DFT results

Q: What does transition-state theory on optB88-vdW//r2SCAN+rVV10 (no better than guessing on published processes) give for the initial uptake of bis(ethylcyclopentadienyl)ruthenium after the inhibitor acetylacetone (enol) (100 Pa; a full layer wherever it stays) on bare Mo(110) versus methylated amorphous SiO2 (a model of SiOCH), with 2.8 Si-CH3 and 1.4 OH per nm² (precursor at 10 Pa) (remark: r2SCAN+rVV10 missed its lab check on sticking probabilities; first steps on ideal surfaces, not a film's selectivity; one patch of a glass that a learned potential made; the slab may have a lower form; this approach missed its lab check on selectivity; uptake on Mo(110) may be too high; uptake on SiOCH may be too high)?
A: The log10(R_Mo(110)/R_SiOCH) for uptake at 250 °C is -6.8 and the log10(R_Mo(110)/R_SiOCH) for uptake at 350 °C is -6.6.